First-principles data

[rev-vdW-DF2] Br in place of one Si atom 4.4 Å below the Co/Si-terminated CoSi(100) surface: Δz of Br from the topmost clean-surface atoms (positive outward) = -4.38 angstrom, Br displacement from the ideal lattice site = 0.06 angstrom, d_min(Br–Co) = 2.34 angstrom, d_min(Br–Si) = 2.80 angstrom, net charge on bromine (Bader partitioning) = -0.30 e, maximum host-atom displacement = 0.18 angstrom
[rev-vdW-DF2] Br substituting for one Mo atom at a depth of 4.6 Å in Mo(100): Δz of Br from the topmost clean-surface atoms (positive outward) = -4.47 angstrom, Br displacement from the ideal lattice site = 0.13 angstrom, d_min(Br–Mo) = 2.65 angstrom, net charge on bromine (Bader partitioning) = -0.62 e, maximum host-atom displacement = 0.09 angstrom